DFT results

Within hybrid DFT (HSE06), a (001)-oriented film of ZrLu2O5 (ca. 11 Å thick, in the ordered crystal's own setting) is found to have a theoretical energy band gap of 4.50 eV.

Within r2SCAN+rVV10, a two-dimensional crystal of rhombohedral Sb3Se4 in R-3m (1 layer thick) (remark: doubtful) is found to have an E_vac − EF of 4.57 eV.

Within hybrid DFT (HSE06), tetragonal Zn4Mg5(100) in I4/mmm (4.4 Å slab) is found to have a theoretical energy band gap of 0.00 eV.

The (110) surface of MgIn2Ga in I-4m2 (8.8 Å film) was studied in DFT (r2SCAN), where its E_vac − EF equals 4.11 eV.